{"compound": "the reaction IrH(PF3)4(g) + 23/3 NH3(g) → Ir(s) + 23/6 N2(g) + 4 PH3(g) + 12 HF(g)", "method": "ωB97M-V with measured sublimation enthalpies", "remark": "this method missed its lab check", "enthalpy of reaction at 298 K [eV]": 12.89}